DFT results

Crystal  Space group  Case  Method  Ionization potential [eV]
Ge1 O4 Ti1  Cmmm  (010) surface, 12.9 Å film  LDA+U  7.9